{"formula": "methyl-terminated amorphous SiO2 with residual OH (2.8 Si-CH3 and 1.4 OH per nm²), a model of SiOCH", "case": "reaction Si(OH)(OtBu)3 → C12H27O4Si* + H* (by O-H scission, opening one of the surface's Si-O bonds; Si(OH)(OtBu)3 = tris(tert-butoxy)(hydroxy)silane), 1.45 nm² cell", "xc": "ωB97M-V//r²SCAN+rVV10", "remark": "r2SCAN+rVV10 missed its lab check on barriers; a lower path may exist; one patch of a glass that a learned potential made; the slab may have a lower form", "ETS − EIS, with the adsorbed state as initial state (IS) [eV]": 1.55, "TS energy relative to separated reactants [eV]": 0.41}
{"formula": "Si(111):H with one H per top Si", "case": "etch step (*Si)2Si(OH)2 + H2O(g) + NH3(g) → (*Si)Si(OH)3 + *SiH + NH3(g) (H2O breaking the Si-Si back bond, with NH3 as the proton's relay; once the site has reacted with 1 H2O), 1.15 nm² cell", "xc": "HSE06-D3(BJ)//r²SCAN+rVV10 with a CCSD(T) cluster correction", "remark": "r2SCAN+rVV10 missed its lab check on barriers; a higher saddle may lie on the way", "forward activation barrier starting from the adsorbed reactant [eV]": 1.28, "TS energy relative to separated reactants [eV]": 0.39, "reverse activation barrier relative to the adsorbed products [eV]": 1.69}
{"formula": "amorphous Al2O3 with 7.2×10¹⁴ OH/cm²", "case": "reaction O-H* + SiCl4 → O-SiCl3* + HCl, 1.11 nm² cell", "xc": "r²SCAN+rVV10", "remark": "this method missed its lab check on barriers; a higher saddle may lie on the way; includes a surface proton's move; one patch of a glass that a learned potential made; other bonds change too; the slab has a lower form", "ETS − EIS, with the adsorbed state as initial state (IS) [eV]": 0.20}
{"formula": "monoclinic HfO2(-111) with hydroxyl coverages of 2.3 OH/nm² (terminal) and 2.3 OH/nm² (bridging)", "case": "reaction O-H* + SiH3(NSi2H6) → O-SiH3* + disilazane (first ligand exchange), 1.31 nm² cell", "xc": "RPBE//r²SCAN+rVV10", "remark": "r2SCAN+rVV10 missed its lab check on barriers; a more strongly bound state lies off this path; other bonds change too", "surface reaction barrier from the adsorbed reactant, E_act [eV]": 0.48}
{"formula": "a-InGaZnO4 surface, OH coverage 6.9 nm⁻²", "case": "reaction O-H* + O-BCl2* → (O)2BCl* + HCl (later ligand exchange; following O-H* + BCl3 → O-BCl2* + HCl; the grafted B is bonded to one O and one OH of the surface), 1.16 nm² cell", "xc": "ωB97M-V//r²SCAN+rVV10", "remark": "r2SCAN+rVV10 missed its lab check on barriers; a higher saddle may lie on the way; no saddle was found; one patch of a glass that a learned potential made", "activation energy from the start of the reaction path [eV]": 1.44}
{"formula": "Ru(0001) with 1.0 F per nm² on its terrace", "case": "etch step *RuF3 + *F → RuF4(g) (the Ru is an adatom, and takes F from the terrace), 1.01 nm² cell", "xc": "rev-vdW-DF2//r²SCAN+rVV10", "remark": "not checked against measurements; a higher saddle may lie on the way; a structure isn't fully relaxed", "activation energy Ea [eV]": 0.65, "reverse activation barrier relative to the adsorbed products [eV]": 0.09}
{"formula": "pristine (100) surface of TiN", "case": "reaction [C5H7O2]* + Ru(EtCp)(dmpd) → dmpd* + [C5H7O2]Ru(EtCp)* (Ru(EtCp)(dmpd) = (2,4-dimethylpentadienyl)(ethylcyclopentadienyl)ruthenium) at a full inhibitor layer of acetylacetone (enol) (bound by Hacac → C5H7O2* + ½ H2; 3.4 per nm²), 1.78 nm² cell", "xc": "rev-vdW-DF2//r²SCAN+rVV10", "remark": "not checked against measurements; from a constrained structure, not a true saddle; its electronic state is in doubt", "ETS − EIS, with the adsorbed state as initial state (IS) [eV]": 6.77}
{"formula": "hydroxyl-terminated hexagonal La2O3(0001) with a surface OH density of 10.0 nm⁻²", "case": "reaction O-H* + Ta(NtBu)(NEt2)3 → O-Ta(NtBu)(NEt2)2* + HNEt2 (first ligand exchange), 1.20 nm² cell", "xc": "rev-vdW-DF2//r²SCAN+rVV10", "remark": "r2SCAN+rVV10 missed its lab check on barriers; crowded by its periodic images", "surface reaction barrier from the adsorbed reactant, E_act [eV]": 0.25, "transition state energy with respect to the isolated reactants [eV]": -0.87, "Ea,rev (from adsorbed products) [eV]": 0.22}
{"formula": "H/GaN(0001), with the reaction site excluded from the H coverage", "case": "reaction OH* + H* → O* + H2(g) (elimination from an adsorbed fragment; the group's H leaves with the other site's H) at two neighbouring top atoms (Ga-OH and Ga-H), H on three top atoms in four, 1.05 nm² cell", "xc": "r²SCAN+rVV10", "remark": "not checked against measurements; the surface rearranged as it relaxed", "reaction barrier [eV]": 1.43, "Ea,rev (from adsorbed products) [eV]": 0.29}
{"formula": "hydrogen-passivated Ge(100)-2×1 surface with one hydrogen atom on each dimer atom", "case": "etch step (*Ge)2(*GeH)GeH + HF(g) → (*Ge)2(*GeH)GeF + H2(g) (HF replacing H), 1.28 nm² cell", "xc": "HSE06-D3(BJ)//r²SCAN+rVV10", "remark": "r2SCAN+rVV10 missed its lab check on barriers", "E(TS) − E(adsorbed reactants) [eV]": 1.58, "barrier height relative to the separated reactants [eV]": 1.39, "Ea,rev (from adsorbed products) [eV]": 1.68}
{"formula": "β-Si3N4(0001) with 6.0 NH2 and 6.0 NH per nm²", "case": "etch step (*N)2(*NH)Si(OH) + H2O(g) → (*N)2Si(OH)2···*NH2 (H2O adding across the Si-N back bond (to *NH), with a neighbouring group of the surface as the proton's relay), 1.50 nm² cell", "xc": "HSE06-D3(BJ)//r²SCAN+rVV10", "remark": "r2SCAN+rVV10 missed its lab check on barriers", "E(TS) − E(adsorbed reactants) [eV]": 2.13, "barrier height relative to the separated reactants [eV]": 1.60, "reverse barrier [eV]": 0.52}
{"formula": "W(110) with 3.5 F/nm² on the terrace", "case": "etch step *WOF2 + *F → WOF3(g) (the W is an adatom, and takes F from the terrace), 1.13 nm² cell", "xc": "RPBE//r²SCAN+rVV10", "remark": "not checked against measurements; a higher saddle may lie on the way", "activation energy Ea [eV]": 0.64, "reverse activation barrier relative to the adsorbed products [eV]": 0.81}
{"formula": "hydroxylated anatase TiO2(001), with 4.7 terminal OH per nm²", "case": "reaction O-H* + HfCl4 → O-HfCl3* + HCl (first ligand exchange), 1.28 nm² cell", "xc": "RPBE//r²SCAN+rVV10", "remark": "r2SCAN+rVV10 missed its lab check on barriers; a lower path may exist", "surface reaction barrier from the adsorbed reactant, E_act [eV]": 0.27, "transition state energy with respect to the isolated reactants [eV]": 0.78, "Ea,rev (from adsorbed products) [eV]": 0.52, "overall energy barrier including desorption (largest rise from any state to a later one) [eV]": 0.78}
{"formula": "otherwise H-covered Si(001)-2×1", "case": "reaction AsH3(g) → AsH2* + H* (dissociative adsorption) at the two atoms of one dimer (bare Ge and bare Ge), 2.36 nm² cell", "xc": "r²SCAN+rVV10", "remark": "this method missed its lab check on barriers", "surface reaction barrier from the adsorbed reactant, E_act [eV]": 0.61, "transition state energy with respect to the isolated reactants [eV]": -0.15, "reverse barrier [eV]": 1.88}
{"formula": "4H-SiC (0001) surface with the remaining sites H-covered", "case": "reaction SiHCl3(g) → SiCl3* + H* (dissociative adsorption) at two neighbouring top atoms (bare Si and bare Si), 0.98 nm² cell", "xc": "r²SCAN+rVV10", "remark": "this method missed its lab check on barriers; a barrierless path may exist; a spin crossing wasn't calculated; its electronic state is in doubt", "surface reaction barrier from the adsorbed reactant, E_act [eV]": 0.08, "transition state energy with respect to the isolated reactants [eV]": -0.22, "reverse barrier [eV]": 2.43, "overall energy barrier (largest rise from any state to a later one) [eV]": 0.08}
{"formula": "H/GaN(0001), with the reaction site excluded from the H coverage", "case": "reaction NH2* + H* → NH3(g) (recombinative desorption) at two neighbouring top atoms (B-NH2 and Ga-H), H on three top atoms in four, 1.05 nm² cell", "xc": "r²SCAN+rVV10", "remark": "this method missed its lab check on barriers; the reference surface relaxed to a lower form", "reaction barrier [eV]": 1.40, "Ea,rev (from adsorbed products) [eV]": 0.48, "overall energy barrier including desorption (largest rise from any state to a later one) [eV]": 2.27}
{"formula": "Cu2O(100) with 5.6 bridging OH per nm² (a model of copper's native oxide)", "case": "reaction [C4H9S]* + MoCl5 → Cl* + [C4H9S]MoCl4 at a full inhibitor layer of butanethiol (bound by BuSH + OH* → C4H9S* + H2O; 5.6 per nm²), 1.43 nm² cell", "xc": "r²SCAN+rVV10", "remark": "not checked against measurements; a higher saddle may lie on the way; a surface atom is drawn up, over an unknown barrier; from a constrained structure, not a true saddle; includes a rearrangement of the surface; the adsorbed precursor is ionized, so this holds only at about one per cell; the top may be a constrained point on the way into the layer", "ETS − EIS, with the adsorbed state as initial state (IS) [eV]": 2.39}
{"formula": "clean (11-20) surface of InN", "case": "reaction Ga (adatom) + In (top layer) → Ga (top layer) + In (adatom) (an adatom's exchange into the top layer), 1.40 nm² cell", "xc": "r²SCAN+rVV10", "remark": "not checked against measurements", "activation barrier from an intermediate [eV]": 1.17, "reverse barrier [eV]": 2.14, "overall energy barrier (largest rise from any state to a later one) [eV]": 1.17}
{"formula": "otherwise adsorbate-free AlAs(110) surface", "case": "reaction PH3(g) + CH3* → PH2* + CH4(g) (exchange with a surface group; the molecule's H atom bonds to the surface group's C atom, and the rest of the molecule stays on the surface) at a surface Al atom, a neighbouring As bears H, 1.36 nm² cell", "xc": "HSE06-D3(BJ)//r²SCAN+rVV10", "remark": "not checked against measurements", "surface reaction barrier from the adsorbed reactant, E_act [eV]": 1.11, "transition state energy with respect to the isolated reactants [eV]": -0.17, "Ea,rev (from adsorbed products) [eV]": 0.87}
{"formula": "H-passivated InP(001) 2×2 surface", "case": "reaction Si2H6(g) + H* → SiH3* + SiH4(g) (exchange with a surface group; the molecule's Si atom bonds to the surface group's H atom, and the rest of the molecule stays on the surface) at a surface P atom, one H on each dimer, 1.39 nm² cell", "xc": "r²SCAN+rVV10", "remark": "not checked against measurements", "E(TS) − E(adsorbed reactants) [eV]": 1.82, "ETS relative to the separated reactants [eV]": 1.35, "activation barrier for the reverse reaction, starting from the adsorbed products [eV]": 1.43, "overall energy barrier including desorption (largest rise from any state to a subsequent one) [eV]": 1.82}
{"formula": "hydroxylated (-111) surface of monoclinic ZrO2, with 4.5 bridging OH groups per nm²", "case": "reaction O-H* + HfCp(OMe)3 → O-Hf(OMe)3* + CpH (HfCp(OMe)3 = (cyclopentadienyl)trimethoxohafnium), 1.33 nm² cell", "xc": "rev-vdW-DF2//r²SCAN+rVV10", "remark": "r2SCAN+rVV10 missed its lab check on barriers; includes a rearrangement of the surface", "ETS − EIS, with the adsorbed state as initial state (IS) [eV]": 0.73}
{"formula": "Mo(110) with 8.0 F/nm² on the terrace", "case": "etch step *MoOF + *F → MoOF2(g) (the Mo is an adatom, and takes F from the terrace), 1.12 nm² cell", "xc": "r²SCAN+rVV10", "remark": "not checked against measurements; a lower path may exist; other bonds change too", "activation energy Ea [eV]": 1.09, "reverse activation barrier relative to the adsorbed products [eV]": 0.48}
{"formula": "bare AlN film surface, (10-10) orientation", "case": "reaction SiMe3(NMe2) → SiMe3* + NMe2* (dissociative adsorption), 0.93 nm² cell", "xc": "RPBE//r²SCAN+rVV10", "remark": "r2SCAN+rVV10 missed its lab check on barriers", "surface reaction barrier from the adsorbed reactant, E_act [eV]": 0.49, "transition state energy with respect to the isolated reactants [eV]": 0.16, "reverse barrier [eV]": 0.82}